First-principles data

With rSCAN, we obtain for La2InPbSi2 in Imm2 a density of states N(E) averaged over approximately E_F ± 0.2 eV of 0.436 states/eV per atom. With RPBE, we obtain for La3Ti2N3O4 in Immm an average volume per atom of 13.9 Å^3/atom. With MACE-MPA-0+D3(BJ) (machine-learned potential), we obtain for magnesium hafnate in R32, No. 155 a K_0 of 157 GPa. With PBEsol, we obtain for TiWN in Cm, No. 8 a formation enthalpy of -0.99 eV per atom. Calculations on Sc₂Nb₂AuAg in P1, No. 1 (P1 atomic arrangement) with PBE yield an average volume per atom of 19.5 Å^3/atom. Calculations on IrCoSi₄ in R3̄m, No. 166 with SevenNet-l3i5 (machine-learned potential) yield a G_VRH of 17.87 GPa, a modulus of elasticity (Hill average) of 51.69 GPa, a single-crystal elastic constant C11 of 176.7 GPa, a single-crystal elastic constant C12 of 131.3 GPa, a single-crystal elastic constant C13 of 156.9 GPa and a single-crystal elastic constant C33 of 252.9 GPa. With r2SCAN, we obtain for a free-standing 2D crystal of indium monoselenide a lowest Γ-point phonon frequency excluding acoustic modes (imaginary reported as negative) of 66.19 cm-1. With BLYP, we obtain for PtPdNi₂ in C2/m, No. 12 (-2% uniaxial deformation along [100]) a net spin moment of 0.53 μB per atom. With non-SCC DFTB (tight binding), we obtain for SiO2 in Pna21 (+1.5% uniaxial strain along [001]) an energy difference ΔE with respect to the unstrained lattice of 0.661 meV atom⁻¹ and a uniaxial stress (tension positive) of 1.044 GPa. With LDA, we obtain for Si₅C₃Ge₂ in I4̄m2, No. 119 (P = 3 GPa) an average volume per atom of 13.4 Å^3/atom. With SevenNet-l3i5 (machine-learned potential), we obtain for AgIn₄ in P6̄m2, No. 187 a formation enthalpy of 0.00 eV per atom. Calculations on B2NP in P-4m2 with HSE03 yield a calculated direct gap E_g,dir of 1.120 eV. Calculations on Mg₅CdO₆ in P2/m, No. 10 (in the unit cell of Mg₅ZnO₆) with PBE yield a conduction-band effective mass of 0.34 m0. With PET-MAD-S 1.6 (machine-learned potential), we obtain for TaVS₅ in I4mm, No. 107 a lowest Γ-point phonon frequency excluding acoustic modes (imaginary reported as negative) of -88.44 cm-1. Calculations on aluminum phosphate in I4̄, No. 82 (+2.4% uniaxial deformation along [110], cell otherwise fixed) with GLLB-SC yield a m_h* (harmonic average over directions) of 3.435 m0. Calculations on Lu₂Pb₂O₇ in Fd3̄m, No. 227 with PBEsol yield an average volume per atom of 13.1 Å^3/atom. With PBE, we obtain for SrZnSeTe in R3m, No. 160 an average volume per atom of 28.4 Å^3/atom. Calculations on a free-standing 2D crystal of NiFePBr (-0.8% in-plane uniaxial strain perpendicular to the shortest lattice vector) with PBEsol (remark: doubtful) yield a WF of 4.79 eV. Calculations on Mn₂OS in P2₁/m, No. 11 ((100) biaxial strain, ε = -2.4%) with PBEsol yield a unit-cell parameter a of 5.711 Å, a b-axis lattice constant of 3.181 Å, a c of 6.147 Å, a calculated density of 5.116 g/cc, an average distance from each atom to its closest neighbor of 2.149 Å and a shortest O–neighbor distance in the first coordination shell of 2.033 Å. Calculations on GdPtGe₂ in Immm, No. 71 with PBE+U yield a unit-cell parameter a of 4.399 Å, a b-axis lattice constant of 8.808 Å and a c of 16.52 Å. Calculations on Mo₃Re₇ in P3m1, No. 156 (P = 2.5 GPa) with PBEsol yield a dilatation ΔV/V of -0.713 %. Calculations on MnO2 in Pnnm with r2SCAN yield a net spin moment of 0.00 μB per atom. With PET-OMat-S (machine-learned potential), we obtain for MgHgSeTe in R3m, No. 160 a formation enthalpy of -0.62 eV per atom. With LDA, we obtain for MnNi in P-6m2 (remark: not the ground state; doubtful) a lowest Γ-point phonon frequency excluding acoustic modes (imaginary reported as negative) of 192.9 cm-1. With LDA, we obtain for BeCdNCl in P3m1, No. 156 (P = 20 GPa) an average volume per atom of 13.2 Å^3/atom. Calculations on Cu6SeS5 in P3m1 (at 1.5 GPa) with optB88-vdW yield an average volume per atom of 17.7 Å^3/atom. With PBE, we obtain for Li₃Ga in Fm3̄m, No. 225 a density of states N(E) averaged over approximately E_F ± 0.2 eV of 0.398 states/eV per atom and a Fermi-surface average of v_F of 8.162 10⁵ m/s. With PET-OMat-S (machine-learned potential), we obtain for Heusler MgPd₂In (remark: without LO-TO splitting) a maximum zone-center phonon frequency (no LO-TO splitting) of 235 cm-1. With r2SCAN+D3(BJ), we obtain for ZnSc₂O₄ spinel ((001) biaxial strain, ε = +2%) an energy difference ΔE with respect to the unstrained lattice of 7.075 meV atom⁻¹ and a mean biaxial stress (tension positive) of 4.747 GPa. With r2SCANh, we obtain for La2FeAlO6 in R-3 (remark: not the ground state) a net spin moment of 0.50 μB per atom. With SCAN, we obtain for CaF2-type cobalt disilicide (P = 3 GPa) a density of states N(E) averaged over approximately E_F ± 0.2 eV of 0.314 states/eV per atom and a Fermi-surface average of v_F of 8.067 10⁵ m/s. Calculations on Cd3Hg3Zn2Se8 in Cmm2 (+1.6% biaxial strain in the (001) plane) with r2SCAN yield a lowest Γ-point phonon frequency excluding acoustic modes (imaginary reported as negative) of 18.93 cm-1.